[PBEsol on HSE06 geometries] corundum (Al2O3), nearest-neighbor Zn_Al–Ca_Al pair, charge -1, spin 1/2, about C1 symmetry, nucleus: Al with 6 O at 1.85 to 1.98 Å, 1.85 Å from the atom with the most spin (remark: the isotropic part lacks core polarization): isotropic ²⁷Al HFCC = -12.2 MHz, axial part b of the aluminum-27 hyperfine interaction (A∥ = A_iso + 2b) = 0.68 MHz
[DD-PBE0 on HSE06 geometries] AlN, nearest-neighbor Zn_Al–Ti_Al pair, charge -1, spin 1/2, about Cs symmetry, nucleus: Al with 4 N at 1.86 to 1.89 Å, 3.01 Å from the atom with the most spin, mean of 2 alike (remark: the isotropic part lacks core polarization): isotropic ²⁷Al HFCC = 14.0 MHz, axial part b of the aluminum-27 hyperfine interaction (A∥ = A_iso + 2b) = 0.75 MHz
[DD-PBE0 on HSE06 geometries] ordered Hf0.5Zr0.5O2 [Pc], nearest-neighbor Al_Hf–Al_Hf pair, polar orthorhombic phase, Hf and Zr in alternate (001) planes, charge -1, spin 1/2, about C1 symmetry, nucleus: Al with 5 O at 1.86 to 2.21 Å, part of the defect, 2.75 Å from the atom with the most spin (remark: this charge is never the stable one; the isotropic part lacks core polarization): isotropic ²⁷Al HFCC = -4.24 MHz, axial part b of the aluminum-27 hyperfine interaction (A∥ = A_iso + 2b) = 0.57 MHz
[PBEsol on HSE06 geometries] zircon-type HfSiO4, nearest-neighbor Y_Hf–Al_Si pair, charge -1, spin 1/2, about Cs symmetry, nucleus: Al with 4 O at 1.70 to 1.79 Å, part of the defect, 1.79 Å from the atom with the most spin (remark: the isotropic part lacks core polarization): isotropic ²⁷Al HFCC = -20.6 MHz, axial part b of the aluminum-27 hyperfine interaction (A∥ = A_iso + 2b) = 0.91 MHz